Calculations on a Si dangling bond (backed by two Ge and one Si) with added Cl (charge 0; 0.1 Å into the Si0.75Ge0.25 from the Si0.75Ge0.25/SiO2 interface at the channel's lower face; nearest its centre are Cl at 1.0 Å, Si at 1.0 Å and Ge at 2.7 Å) in a stack of Si0.75Ge0.25(001) channel strained to Si with HfO2/SiO2 as gate dielectric with PBEsol on HSE06 geometries (remark: atoms' shifts narrowly missed their lab check; one small model of the interface; the alloy is an ordered stand-in) yield an initial-state Si 2p XPS shift produced by the defect at a single atomic site 1.0 Å from its center of 0.73 eV, a mean defect-induced chemical shift of the germanium 2p binding energy (initial state, 2 atoms at 2.7 Å from the defect centre) of -0.03 eV, an initial-state Si 2p XPS shift produced by the defect at a single atomic site 3.3 Å from its center of 0.20 eV, a mean initial-state O 1s core-electron binding energy shift (ΔCEBE) induced by the defect on 2 atoms lying 3.3 Å from its centre, the lower in value of 2 classes at that radius of -0.06 eV, an initial-state O 1s core-level shift (CLS) in binding energy due to the defect for a single atom at 3.3 Å from its centre (higher in value of 2 inequivalent sites there) of 0.04 eV and an initial-state Si 2p XPS shift produced by the defect at a single atomic site 3.5 Å from its center of 0.03 eV.

Calculations on interstitial H (charge +1; 1.3 Å into the amorphous SiO2 from the interface; nearest its centre are H at 0.0 Å, O at 1.0 Å and Si at 2.3 Å) in a stack of monoclinic HfO2(001) on amorphous SiO2 with PBEsol on HSE06 geometries (remark: atoms' shifts narrowly missed their lab check; one small model of the interface) yield an initial-state Si 2p XPS shift produced by the defect at a single atomic site 3.8 Å from its center of 0.32 eV, an initial-state O 1s XPS shift produced by the defect at a single atomic site 3.8 Å from its center of 0.24 eV, an initial-state Hf 4f XPS shift produced by the defect at a single atomic site 3.9 Å from its center of 0.25 eV and an initial-state O 1s XPS shift produced by the defect at a single atomic site 3.9 Å from its center of 0.27 eV.

With PBEsol on HSE06 geometries, we obtain for an O vacancy (charge +1; spin moment 1 μB; 0.6 Å into the amorphous SiO2 from the interface; nearest its centre are Si at 1.5 Å, Si at 1.6 Å and O at 2.2 Å) in a stack of SiO2/4H-SiC(11-20) (remark: atoms' shifts narrowly missed their lab check; one small model of the interface) an initial-state Si 2p XPS shift produced by the defect at a single atomic site 2.8 Å from its center of 0.51 eV, a mean defect-induced chemical shift of the carbon 1s binding energy (initial state, 2 atoms at 2.9 Å from the defect centre) of 0.74 eV, an initial-state O 1s XPS shift produced by the defect at a single atomic site 3.0 Å from its center of 0.51 eV, an initial-state C 1s XPS shift produced by the defect at a single atomic site 3.1 Å from its center of 0.68 eV, an initial-state C 1s XPS shift produced by the defect at a single atomic site 3.4 Å from its center of 0.80 eV and an initial-state O 1s XPS shift produced by the defect at a single atomic site 3.4 Å from its center of 0.38 eV.

Calculations on an O vacancy (charge +2; 5.5 Å into the amorphous SiO2 from the interface; nearest its centre are Si at 2.0 Å, O at 2.4 Å and O at 2.4 Å) in a stack of SiO2 on GaN(1-100) with PBEsol on HSE06 geometries (remark: atoms' shifts narrowly missed their lab check; one small model of the interface) yield an initial-state Si 2p core-level shift (CLS) in binding energy due to the defect for a single atom at 3.5 Å from its centre (higher in value of 2 inequivalent sites there) of 1.68 eV, an initial-state O 1s XPS shift produced by the defect at a single atomic site 3.9 Å from its center of 1.13 eV, an initial-state Si 2p XPS shift produced by the defect at a single atomic site 4.0 Å from its center of 2.05 eV, an initial-state O 1s XPS shift produced by the defect at a single atomic site 4.0 Å from its center of 1.56 eV and an initial-state O 1s XPS shift produced by the defect at a single atomic site 4.1 Å from its center of 0.71 eV.